r2SCAN predicts that GaSb (F-43m) with O replacing 1.56% of the Sb atoms (2.7×10²⁰ cm⁻³) (periodic array of neutral dopants, at the undoped r2SCAN+rVV10 lattice, a competing form, site symmetry -43m) (remark: not checked against measurements) has an energy relative to the preferred configuration with 3m site symmetry of 0.12 eV, an average O nearest-neighbor distance of 2.183 Å and a deviation of the oxygen position from the ideal site of 0.00 Å.